First-principles data

Compound & Space group & Case & Functional & Remark & Result \\
\hline
C out-diffusion at the Al/Ni-terminated NiAl(110) surface & - & absorbed C (up to 2.15 Å deep) to adsorbed, each in its lowest-energy site, 1.4 atoms/nm² & BEEF-vdW + harmonic transition-state theory on rescaled rev-vdW-DF2 geometries and vibrations & not checked against measurements & common logarithm of the first-order rate constant (s⁻¹) at 200 °C 12.7; common logarithm of the first-order rate constant (s⁻¹) at 300 °C 12.8; common logarithm of the first-order rate constant (s⁻¹) at 400 °C 12.8 \\
post-reactive complex for MoCl$_{5}$ + BH$_{3}$ → MoHCl$_{4}$ + BH$_{2}$Cl (ligand exchange, gas phase) & - & doublet state & ωB97X-V & - & Hirshfeld partial charge summed over the first reactant's atoms 0.07 e; summed atomic spin populations Σρ_spin of the reactant 1 fragment 1.01 \\
4H-SiC & - & Rh atom occupying a C lattice site (Rh$_{\mathrm{C}}$), polytype 4H, cubic (k) C site, charge state +1, N$_{def}$ = 1E20 cm^-3, direction-averaged, carrier scattering of phonons omitted & HSE06 (partly with r²SCAN force constants) + T-matrix and Boltzmann transport & the same calculation in r2SCAN missed its lab check on dopants that give free carriers; the defect's scattering is probably a little low; from a small supercell, whose images affect the defect strongly & lattice thermal conductivity at 300 K with defect scattering from force-constant changes only 233 W/mK \\
Cu & Fm-3m & cleavage through a sheet of Hf on Cu sites in the (111) plane, 4.52 Hf per nm² or 1 per 4 primitive cells of the plane, neutral cell, cut between atomic planes 2.06 Å apart, with Hf on the relaxed surface after cleaving & DFT (r2SCAN) & - & electron work function (of the face with Hf) 3.50 eV \\
Al(N(CH$_{3}$)$_{2}$)3F(ads) on aluminum/iridium-terminated IrAl(110) & - & - & RPBE//rev-vdW-DF2 & the same calculation in rev-vdW-DF2 missed its lab check & energy of formation from Al(s), CH$_{4}$(g), NH$_{3}$(g), HF(g) and H$_{2}$(g) 5.01 eV \\
alpha-Si$_{3}$N$_{4}$ & - & H atom occupying a N lattice site (H$_{\mathrm{N}}$), at the 2a Wyckoff position with 3 Si nearest neighbours, average distance 1.73 Å & hybrid DFT (HSE06) & a further charge may be stable; the carriers may be the host's own; a charge may not be stable & lowest stable defect charge state -4 e \\
zinc-blende BP & F-43m & C on B's site, charge +1, no free-carrier scattering & HSE06 (partly with r²SCAN force constants) + T-matrix and Boltzmann transport & the same calculation in r2SCAN missed its lab check on dopants that give free carriers & defect concentration for a 10% reduction in lattice thermal conductivity at 300 K 1.7e+20 cm^-3 \\
AlH$_{2}$(CH$_{3}$)* → AlH$_{2}$* + CH$_{3}$* step on the Al-terminated (110) facet of γ-TiAl & - & - & optB88-vdW//rev-vdW-DF2 & the same calculation in rev-vdW-DF2 missed its lab check & activation barrier relative to the adsorbed reactant 0.92 eV; E$_{TS}$ relative to the gas-phase reactant -1.02 eV \\
substitutional chlorine impurity (Cl_O) in an amorphous oxide of In and Zn in the atomic ratio 5:1 & - & charge +1, as a chloride ion, with Cl bonded to Zn at 2.36 Å, In at 2.58 Å, In at 2.64 Å & DFT (r2SCAN) & a learned potential made the glass & highest harmonic wavenumber of the defect with the host atoms frozen 264 cm^-1; net charge on that Cl (Bader partitioning) -0.66 e \\
one K atom on free-standing monolayer 1H-MoSe2 with two neighbouring empty Se columns & - & - & r²SCAN+rVV10 & not checked against measurements & through-plane migration barrier across the sheet from the landing site 1.78 eV \\
the reaction Ti(HN(CH3)2)(N(CH3)2)(NH2)* → Ti(N(CH3)2)(NH2)* + HN(CH3)2* on N/Ti-terminated TiN(100) & - & - & harmonic transition-state theory on r²SCAN+rVV10//rev-vdW-DF2 & the same calculation in rev-vdW-DF2 missed its lab check on barriers & log10 of the forward rate coefficient in s⁻¹ at 200 °C 7.2; log10 of the forward rate coefficient in s⁻¹ at 300 °C 8.4; log10 of the forward rate coefficient in s⁻¹ at 400 °C 9.3; log10(k$_{rev}$/s⁻¹) at 300 °C, per site at unit coverages 7.4 \\
F at an interstitial site in amorphous InGaZnO$_{4}$ formed by cooling at 3 K/ps & - & charge -1, as a fluoride ion, with F bonded to Zn at 2.09 Å, Ga at 2.13 Å, In at 2.32 Å & DFT (r2SCAN) & a learned potential made the glass & highest harmonic wavenumber of the defect with the host atoms frozen 342 cm^-1; net charge on that F (Bader partitioning) -0.81 e \\